Simulation summary

[r2SCAN+rVV10] Si0.5Ge0.5(100)(2×1) with two Cl per dimer (one on each atom), etch step (*Ge)(*Si)(*SiCl)GeCl + Cl2(g) → (*Ge)(*Si)GeCl2 + *SiCl2 (Cl2 breaking the Ge-Si dimer bond), reacting Ge (pre-reaction bonds Ge–Cl 2.16, Ge–Si 2.41/2.47, Ge–Ge 2.44 Å), 2.47 Å bond broken, 1.22 nm² slab cell (remark: one random arrangement of the alloy): outward supercell dipole with surface-bound products minus that of the starting surface = 0.01 e Å
[r2SCAN+rVV10] (2×1)-reconstructed Ge(100) surface with each dimer atom capped by a single H, etch step (*Ge)2(*GeH)GeI + HI(g) → (*Ge)2GeI2 + *GeH2 (HI breaking the Ge-Ge dimer bond), lateral cell size: 1.28 nm²: Δμ⊥ per cell (outward positive, post-step minus pre-step surface, any gas product gone) = 0.00 e Å